DFT results

Calculations on monoclinic Pd2Ge2S4TeSe (space group No. 8) with HSE06 (remark: doubtful: it includes the strain energy of another functional's geometry) yield an alloy formation enthalpy from the C2/m parent compounds PdGeS2Se and PdGeS2Te of 0.969 meV per atom.